{"formula": "interstitial H near the interface of amorphous Al2O3 on bixbyite In2O3(001)", "case": "7.3 Å into the bixbyite In2O3 from interface 1, bonded to 1 O at charge +1, bonded to 2 In at charge -1", "xc": "HSE06", "remark": "one site in one model; one charge is only metastable; its depth differs with its charge; this method missed its lab check", "E(+1/0) − EV in bixbyite In2O3 [eV]": 5.41, "transition level below conduction band of bixbyite In2O3 (+1/0) [eV]": -2.81, "E(+1/0) − EV, with EV of amorphous Al2O3 [eV]": 5.51, "trap level (+1/0) below EC of a-Al2O3 [eV]": -0.07, "E(+1/-1) − EV in bixbyite In2O3 [eV]": 3.84, "transition level below conduction band of bixbyite In2O3 (+1/-1) [eV]": -1.23}